DFT results

formula  space group  case  theory  remark  substitution energy E_sub [eV]
α-Ti  -  cobalt on a lattice site (CoTi), 1 in 36  PBEsol  -  0.31
GePdSe3  C2/m  chlorine at the selenium position (ClSe) (site 1 of 3), 1 in 18  rVV10  -  -0.13
YRu2Ga2B  P4/mmm  Pt substituting for Ru, 1 in 8  LDA  doubtful: it includes the strain energy of another functional's geometry  -0.10
TaFeAs  Pnma  Sc substituting for Ta, 1 in 8  PET-OMat-S (machine-learned potential)  -  -1.41
As4Ba3Pt  C2/m  cobalt at the platinum position (CoPt), 1 in 5  PET-OMat-S (machine-learned potential)  -  1.14
Ti4CrGa3  I4/mmm  Ta substituting for Ti, 1 in 16  LDA  doubtful: it includes the strain energy of another functional's geometry  0.73
B4Mg  Pnma  cadmium at the boron position (CdB) (4-fold site), 1 in 32  MACE-MPA-0 (machine-learned potential)  -  4.24
As8IrPd3  R-3  antimony at the arsenic position (SbAs) (next to 1 As and 3 Pd), 1 in 16  r2SCAN  -  0.24